First-principles data

At the PBEsol level, 4H-zinc sulphide (initial space group P63mc, form 2) shows a total energy with respect to the P63mc structure (form 1) of 0.64 meV atom⁻¹.
According to r2SCAN+D3(BJ), wurtzite silicon carbide (hexagonal wurtzite as starting point) has a total energy with respect to the P63mc structure (form 1) of 3.90 meV atom⁻¹.